Computed values

According to hybrid DFT (HSE06), a sheet of MnGeCl4 in C2/m (1 layer) has a net magnetization of 0.83 Bohr magnetons per atom.
At the DFT (r2SCAN) level, magnesium germanium diphosphide in P-4m2 shows a lattice parameter a of 3.847 angstrom and a lattice parameter c of 5.918 angstrom.
At the DFT (LDA) level, a neutral H vacancy (V<sub>H</sub>) (site 3 of 3) in BaH<sub>4</sub>O<sub>3</sub> in Pmc2<sub>1</sub> (32-atom cell) shows a total magnetic moment per cell of 1 μB and a maximum site-projected spin moment of 0.495 μB.
At the DFT (r2SCAN) level, a (11-20)-cut slab of VTlF<sub>2</sub> (about 10 Å thick (on the ordered crystal's own axes), with Ga for the outermost Tl) shows a maximum site-projected spin moment of 2.426 μB.
At the r2SCAN+SOC level, AgZnGaSe3 in Cm shows a computed E<sub>g</sub> (direct) of 0.529 eV.
According to DFT-PBEsol, Ca<sub>4</sub>CuAg<sub>3</sub>Te<sub>4</sub>F<sub>4</sub> in I-42m has an average volume per atom of 19.7 Å³/atom.
At the DFT-PBEsol level, La<sub>2</sub>PtN<sub>2</sub> in I4/mmm shows an average volume per atom of 17.3 Å³/atom.
According to r2SCAN+SOC, the (11-20) surface of Ga4N3P in R3m (5.0 Å film) (remark: doubtful: it includes the strain energy of another functional's geometry) has a γ<sub>surf</sub> of 1.18 J m⁻².
According to HSEsol, neutral interstitial H (H<sub>i</sub>) in vanadium disilicide in I4/mmm (27-atom cell) has a density of states within about 0.4 eV of the Fermi energy of 0.304 states/eV per atom.
According to DFT-PBEsol, Hg substituting for Zn in YHfZn2 in P4/mmm (1 in 16) has a substitution energy of -0.05 eV.
At the DFT-PBEsol level, the (110) MgAg<sub>2</sub>TeSe<sub>4</sub> surface in Imma (8.3 Å film) shows a work function of 4.81 eV.
According to MACE-MPA-0 (machine-learned potential), Nb6CS7 in P1 (middle pair) has a defect pairing energy (negative when pairing is favourable) of -0.010 eV.